First-principles data

4H-SiC (P63mc), started as P63mc (form 2); DFT-r2SCAN (remark: doubtful: it includes the strain energy of another functional's geometry); energy relative to the P3m1 structure -0.05 meV/atom